Formula & Space group & Method & Result \\
\hline
hexagonal YSc$_{3}$B$_{8}$ & P6/mmm, no. 191 & GGA-PBEsol & D$_{calc}$ 4.137 g/cm^3; average distance from each atom to its closest neighbor 2.045 Å; unit-cell parameter a 6.334 Å; lattice constant c 3.583 Å; average nearest-neighbor distance around Y (CN = 12) 2.588 Å; average nearest-neighbor distance around Sc (CN = 12) 2.551 Å \\
TaNb3C4 & Pm-3m & GGA-PBEsol & D$_{calc}$ 9.589 g/cm^3; average distance from each atom to its closest neighbor 2.223 Å; unit-cell parameter a 4.447 Å; average nearest-neighbor distance around Ta (CN = 6) 2.223 Å; average nearest-neighbor distance around Nb (CN = 6) 2.223 Å \\
tetragonal InBN$_{2}$ & P-4m2, no. 115 & GGA-PBEsol & D$_{calc}$ 6.435 g/cm^3; average distance from each atom to its closest neighbor 1.776 Å; average nearest-neighbor distance around B (CN = 4) 1.664 Å; average nearest-neighbor distance around In (CN = 4) 2.113 Å \\
cubic Pb$_{4}$Te$_{3}$Se & Pm-3m, no. 221 & GGA-PBEsol & D$_{calc}$ 8.344 g/cm^3; average distance from each atom to its closest neighbor 3.178 Å; unit-cell parameter a 6.357 Å; average nearest-neighbor distance around Se (CN = 6) 3.178 Å; average nearest-neighbor distance around Te (CN = 6) 3.178 Å \\